{"compound": "ScHfCo2", "space_group": "P4/mmm", "method": "DFT (r2SCAN)", "heat of formation [eV/atom]": -0.38}
{"compound": "CsNdZnTe3", "space_group": "Cmcm", "method": "hybrid DFT (HSE06)", "remark": "4f levels left out", "theoretical E_gap [eV]": 2.00}